{"formula": "Cu2GeTe3", "sg": "Cm", "case": "W substituting for Ge, 1 in 5", "xc": "r2SCAN", "remark": "doubtful: the average over energy may be far from the value at the Fermi level itself, and can even change the other way", "density of states within about 0.4 eV of the Fermi level [states/eV per atom]": 0.220}
{"formula": "Y2CuZnAs2O2", "sg": "P-4m2", "case": "Ga substituting for Zn, 1 in 4", "xc": "r2SCAN+SOC", "density of states within about 0.4 eV of the Fermi level [states/eV per atom]": 0.176}
{"formula": "1T-platinum(IV) selenide", "sg": "P-3m1, trigonal", "xc": "r2SCAN+D3(BJ)", "density of states within about 0.4 eV of the Fermi level [states/eV per atom]": 0.222}
{"formula": "HfTa2AlC4", "sg": "P1, triclinic", "xc": "N12", "density of states within about 0.4 eV of the Fermi level [states/eV per atom]": 0.184}
{"formula": "ScAl2Si", "sg": "I-4m2, tetragonal", "case": "neutral aluminum-on-silicon antisite defect (Al_{Si}), 36-atom cell", "xc": "r2SCAN", "density of states within about 0.4 eV of the Fermi level [states/eV per atom]": 0.355}
{"formula": "Mo2P3", "sg": "P-6m2, hexagonal", "case": "phosphorus-site arsenic (As_{P}) (6-fold site), 1 in 21", "xc": "LDA", "density of states within about 0.4 eV of the Fermi level [states/eV per atom]": 0.221}
{"formula": "Ag2Rh2Pt5", "sg": "Imm2", "xc": "mBEEF", "density of states within about 0.4 eV of the Fermi level [states/eV per atom]": 1.316, "energy of mixing from Rh4Pt5 and Ag4Pt5 in the I4/mmm structure [meV/atom]": 89.27}
{"formula": "Mg4Ta3TiN8", "sg": "R-3m, rhombohedral", "case": "nitrogen-site carbon (C_{N}) (next to 3 Mg, 2 Ta and 1 Ti), 1 in 16", "xc": "PBEsol", "density of states within about 0.4 eV of the Fermi level [states/eV per atom]": 0.255}
{"formula": "LiCu2Si", "sg": "Fm-3m, cubic", "xc": "PBEsol", "density of states within about 0.4 eV of the Fermi level [states/eV per atom]": 0.213}
{"formula": "Ti2CoGa3", "sg": "P63/mmc, hexagonal", "xc": "HISS", "density of states within about 0.4 eV of the Fermi level [states/eV per atom]": 0.227, "spin polarisation near the Fermi level [%]": -0.15, "largest spin moment on one atom [μB]": 1.687}
{"formula": "ordered Ta0.75Nb0.25Ru", "sg": "P4/mmm, tetragonal", "case": "ruthenium-site platinum (Pt_{Ru}) (site 4 of 4), 6.25% Pt", "xc": "r2SCAN", "density of states within about 0.4 eV of the Fermi level [states/eV per atom]": 0.743}
{"formula": "Hf4MoPd", "sg": "P4/mmm, tetragonal", "xc": "PBEsol", "density of states within about 0.4 eV of the Fermi level [states/eV per atom]": 1.137}
{"formula": "Au2Ag", "sg": "I4/mmm, tetragonal", "xc": "HSE06", "remark": "doubtful", "density of states within about 0.4 eV of the Fermi level [states/eV per atom]": 0.244}
{"formula": "CuMnRhSe4", "sg": "Imma", "case": "As substituting for Se (next to 1 Cu, 2 Mn and 1 Rh), 1 in 16", "xc": "PBEsol", "remark": "not the ground state", "density of states within about 0.4 eV of the Fermi level [states/eV per atom]": 0.458, "spin polarisation near the Fermi level [%]": -7.57, "net spin moment of the cell [μB]": 10.96, "largest spin moment on one atom [μB]": 2.783}
{"formula": "Hf3MoC4", "sg": "P-1, triclinic", "case": "carbon-site nitrogen (N_{C}) (next to 5 Hf and 1 Mo), 1 in 16", "xc": "PBEsol", "density of states within about 0.4 eV of the Fermi level [states/eV per atom]": 0.320}
{"formula": "Ti6VMoC4", "sg": "R3m", "case": "neutral C vacancy (next to 1 Mo, 4 Ti and 1 V), 24-atom cell", "xc": "LDA", "density of states within about 0.4 eV of the Fermi level [states/eV per atom]": 0.820}
{"formula": "Ca2IrCuN", "sg": "P4/mmm, tetragonal", "case": "neutral calcium-site vacancy (V_{Ca}), 30-atom cell", "xc": "SG4", "density of states within about 0.4 eV of the Fermi level [states/eV per atom]": 0.396}
{"formula": "Sb8Se3", "sg": "C2/m, monoclinic", "case": "selenium-site bromine (Br_{Se}) (3-fold site), 1 in 9", "xc": "LDA", "density of states within about 0.4 eV of the Fermi level [states/eV per atom]": 0.264}
{"formula": "Ti2TaPt3", "sg": "Imma", "xc": "HISS", "density of states within about 0.4 eV of the Fermi level [states/eV per atom]": 0.502}
{"formula": "TaNi6Zn", "sg": "P-6m2, hexagonal", "case": "zinc-site gold (Au_{Zn}), 1 in 6", "xc": "r2SCAN+SOC", "density of states within about 0.4 eV of the Fermi level [states/eV per atom]": 0.821}
{"formula": "ordered Ta0.5Nb1.5CoSi2", "sg": "C2, monoclinic", "xc": "PBEsol", "remark": "doubtful: it relaxed to a cell whose proportions differ from the given one's by over 8%", "density of states within about 0.4 eV of the Fermi level [states/eV per atom]": 0.605, "shear modulus (Hill average) [GPa]": 138.0, "Young's modulus (Hill average) [GPa]": 344.0, "highest zone-centre vibration of the computed cell [cm⁻¹]": 492.4, "energy of mixing from Nb2CoSi2 and Ta2CoSi2 in the Immm structure [meV/atom]": -1.104, "Poisson's ratio (Hill average)": 0.246}
{"formula": "Zr5Te4", "sg": "I4/m", "case": "Re substituting for Zr (12-fold site), 1 in 15", "xc": "r2SCAN+rVV10", "density of states within about 0.4 eV of the Fermi level [states/eV per atom]": 0.575}
{"formula": "Ir5Rh2Co7", "sg": "P3m1", "xc": "TPSS", "density of states within about 0.4 eV of the Fermi level [states/eV per atom]": 1.164, "spin polarisation near the Fermi level [%]": -14.46, "largest spin moment on one atom [μB]": 1.887}
{"formula": "SrRu2IrGa4", "sg": "R-3m, rhombohedral", "case": "neutral gallium-site vacancy (V_{Ga}) (4-fold site), 32-atom cell", "xc": "HSEsol", "density of states within about 0.4 eV of the Fermi level [states/eV per atom]": 0.418}
{"formula": "Ba6Al2Sb4SO17", "sg": "C2/m, monoclinic", "xc": "SG4", "density of states within about 0.4 eV of the Fermi level [states/eV per atom]": 0.068}
{"formula": "Pt2Zn3Sn2", "sg": "P63/mmc, hexagonal", "case": "zinc-site silver (Ag_{Zn}) (9-fold site), 1 in 18", "xc": "r2SCAN", "density of states within about 0.4 eV of the Fermi level [states/eV per atom]": 0.271}
{"formula": "TaCo3", "sg": "P63/mmc, hexagonal", "xc": "LDA", "density of states within about 0.4 eV of the Fermi level [states/eV per atom]": 1.173}
{"formula": "RuPdAl2", "sg": "Cmmm, orthorhombic", "xc": "r2SCAN", "density of states within about 0.4 eV of the Fermi level [states/eV per atom]": 0.217}
{"formula": "L12 NbRh3", "case": "rhodium-site copper (Cu_{Rh}), 8.33% Cu", "xc": "r2SCAN", "density of states within about 0.4 eV of the Fermi level [states/eV per atom]": 0.611}
{"formula": "L12 TiIr3", "case": "titanium-site zirconium (Zr_{Ti}), 1 in 8", "xc": "BLYP", "density of states within about 0.4 eV of the Fermi level [states/eV per atom]": 0.748}
{"formula": "ZrTi4N2", "sg": "R-3m, rhombohedral", "xc": "PBEsol", "density of states within about 0.4 eV of the Fermi level [states/eV per atom]": 0.900}
{"formula": "Sc3Pd2Ge4", "sg": "C2/m, monoclinic", "case": "neutral scandium-site vacancy (V_{Sc}) (13-fold site), 27-atom cell", "xc": "HSE06", "density of states within about 0.4 eV of the Fermi level [states/eV per atom]": 0.353}